DFT results

According to RPBE on r2SCAN geometries, Fe dissolved in WC (space group P6̄m2) (Δμ_i ≤ 0 and vacancy E_f ≥ 0 as the only bounds on the rich limits, no limits from other compounds) (remark: the same calculation in r2SCAN missed its lab check; this route is in doubt) has a W-rich equilibrium activation enthalpy of diffusion via V_C, with its most stable site as the zero of energy of 7.57 eV and a C-rich equilibrium activation enthalpy of diffusion via V_C, with its most stable site as the zero of energy of 8.79 eV. At the RPBE on r2SCAN geometries level, dissolved Co in ZrC (space group Fm-3m) (rich limits set by the pure elements or spontaneous vacancies, ignoring other compounds) (remark: the same calculation in r2SCAN missed its lab check) shows a Zr-rich equilibrium activation enthalpy of diffusion via V_C, with its most stable site as the zero of energy of 1.56 eV and a C-rich equilibrium activation enthalpy of diffusion via V_C, with its most stable site as the zero of energy of 3.17 eV.